{"formula": "Nb2AlC MAX phase", "sg": "P63/mmc", "case": "Sb substituting for Al, 1 in 8", "xc": "r2SCAN", "unit cell dimension a [Å]": 3.123, "lattice parameter c [Å]": 13.92, "average bond length at the dopant site (12 nearest neighbors) [Å]": 3.009, "volume change per atom [%]": 0.969}
{"formula": "In3GaAl2Sb6", "sg": "P2", "case": "Tl-on-In substitution (site 1 of 2), site fraction 1/6", "xc": "r2SCAN", "unit cell dimension a [Å]": 6.360, "unit-cell parameter b [Å]": 6.390, "lattice parameter c [Å]": 10.03, "average bond length at the dopant site (4 nearest neighbors) [Å]": 2.856, "volume change per atom [%]": 0.461}
{"formula": "Sc3Ru2IrAl3", "sg": "P-62m", "xc": "r2SCAN", "unit cell dimension a [Å]": 6.732, "lattice parameter c [Å]": 3.884}
{"formula": "CaZn3Ge2", "sg": "C2/m", "xc": "r2SCAN", "unit cell dimension a [Å]": 16.02, "unit-cell parameter b [Å]": 4.072, "lattice parameter c [Å]": 7.572, "mass density [g/cc]": 5.664, "mean nearest-neighbour distance [Å]": 2.603, "lattice parameter β (conventional cell) [degrees]": 115.1}